crystal  system  functional  remark  result
clean amorphous InGaZnO4  surface Ga atom (bonded to 4 O, and to Cl of the adsorbate; 1.8 Å below the adsorbate-free surface's top heavy atom) beside intact adsorbed SiHCl3, coverage 0.86 per nm²  r2SCAN ΔSCF on r2SCAN+rVV10 geometries  its lab check passed, but had no case like this; one small patch, and a learned potential made the glass; partly dissociated, with a bond stretched by over 18%; its calibration, in a metal, may not carry over; at best metastable, as a reacted form is lower  EB(Ga 2p3/2) (adsorbate-free surface E_vac = 0, calibrated to one experimental line) 1123.12 eV
GaAs(100)-(2×2), ending in As-S pairs  -  r2SCAN ΔSCF on r2SCAN+rVV10 geometries  its lab check passed, but had no case like this; its calibration, in a metal, may not carry over  binding energy Eb of the 2p3/2 level of interior gallium approximately 6 Å deep (with respect to the vacuum level, aligned to one measured peak) 1122.07 eV; binding energy Eb of the 3d5/2 level of interior arsenic approximately 6 Å deep (with respect to the vacuum level, aligned to one measured peak) 46.07 eV